First-principles data

Q: What does PBEsol give for Y$_{2}$TiAg$_{6}$ (P6/mmm, hexagonal) (remark: without LO-TO splitting)?
A: The maximum zone-center phonon frequency (no LO-TO splitting) is 199 cm⁻¹.